DFT-r2SCAN gives monoclinic Ba2Ni2Al (#15) a spectral width of the hyperbolic regime of 0.00 eV and a mean imaginary dielectric constant ε₂ due to interband transitions at wavelengths of 800 to 2500 nm of 31.